| Crystal | Symmetry | System | Theory | Remark | Result |
|---|---|---|---|---|---|
| TiN | Fm-3m, no. 225 | B at an interstitial site, minimum-energy position, for B2H6 decomposing to dissolved B and free H2 | RPBE on rescaled r2SCAN geometries | not checked against measurements | solution energy (without zero-point energy) 4.84 eV; solution energy (with zero-point energy from r2SCAN) 4.54 eV |
| one extra Sb atom in porous carbon-doped silicon oxide (SiCOH) with two methyl groups for each three Si | - | charge state +1, E_F at midgap, averaged over the lowest-energy site of each cell | HSE06 on r2SCAN geometries | not checked against measurements; the glass is a bond-switching model | solution energy (against a free Sb atom) 0.09 eV |